First-principles data

Formula & Symmetry & Method & Result \\
\hline
CdSnSCl2 & Cmcm & r2SCAN+rVV10 shifted to the HSE06 gap & long-wavelength refractive index 2.30; high-frequency relative permittivity 5.27; real refractive index (589 nm) 2.41; long-wavelength birefringence 0.082; double refraction for 589 nm light 0.095; Abbe number V_d 15 \\
rhombohedral cesium tribromogermanate & - & r2SCAN+rVV10 & electric field gradient (EFG) V_zz at cesium nuclei 0.80 ×10²¹ V/m²; electric field gradient asymmetry η at the cesium nucleus 0.00; magnitude of the Cs quadrupole coupling constant 0.067 MHz; highest ν_NQR(Cs) 0.014 MHz; electric field gradient (EFG) V_zz at germanium nuclei -3.14 ×10²¹ V/m²; electric field gradient asymmetry η at the germanium nucleus 0.00 \\
LaRh₂Al₂ & P4/nmm, No. 129 & r²SCAN & reflectivity for light of wavelength 450 nm 57 %; reflectivity for light of wavelength 550 nm 55 %; reflectivity for light of wavelength 633 nm 52 %; reflectivity for light of wavelength 650 nm 53 % \\
Na₄Sr₂GeP₄ & Cc, No. 9 & r2SCAN+rVV10 & ΔH_f -0.77 eV atom⁻¹ \\